First-principles data

| formula | symmetry | system | theory | remark | γ_surf [J/m²] |
|---|---|---|---|---|---|
| CaRh2Si2 | I4/mmm | (100) face, 4.0 Å film | SCAN+rVV10 | doubtful: it includes the strain energy of another functional's geometry | 1.96 |
| La2NiSn4 | Amm2 | (010) face, 6.8 Å film | GGA-PBEsol | - | 1.17 |
| copper indium sulfide (CuInS2) | Pnma | (110) face, 9.2 Å film | r2SCAN+D3(BJ) | doubtful: it includes the strain energy of another functional's geometry | 0.63 |
| RuRh3 | Pm-3m | (111) surface, 8.7 Å film | MACE-MPA-0 (machine-learned potential) | - | 2.08 |
| SrAuGa2Sn | Imm2 | (010) face, 9.3 Å film | GGA-PBEsol | - | 0.75 |
| Sc5Ru4In | P4/mmm | (110) face, 9.1 Å film | LDA | doubtful: it includes the strain energy of another functional's geometry | 2.10 |
| TaNb2O6 | P42/mnm | (001) face, 8.7 Å film | optB88-vdW | doubtful: it includes the strain energy of another functional's geometry | 1.39 |
| In2Ga2S5Se | C2 | (100) face, 4.6 Å film | r2SCAN+SOC | doubtful: it includes the strain energy of another functional's geometry | 0.35 |